Calculated properties

C8H10P2 [P21/c], pressure: 1 GPa | r2SCAN+D3(BJ) | cell volume per atom: 9.9 Å3/atom
Sn2H2Cl4 [P21/c], pressure: 1 GPa | rVV10 | direction-averaged hole mass mh (harmonic mean): 1.474 m₀
LiZrNiIn [P4222] | r2SCAN meta-GGA | formation energy: -0.21 eV/atom
half-Heusler YNiSb | SevenNet-0 (machine-learned potential) | incompressibility: 92 GPa
TiRh4Al5 [P4/mmm], (001) in-plane biaxial strain of -2.25% | WC | density of states within about 0.2 eV of the Fermi energy: 0.315 states/eV per atom
Sr2Sc2Se5 [Ima2] | r2SCAN meta-GGA | formation energy: -2.05 eV/atom
InGa3Al2N6 [C222] | DFT (PBEsol) | static εr: 10.2
Zr2Pt2GaBi [I-42d], (110) in-plane biaxial strain of -1% | r2SCAN meta-GGA | electron band mass: 0.84 m₀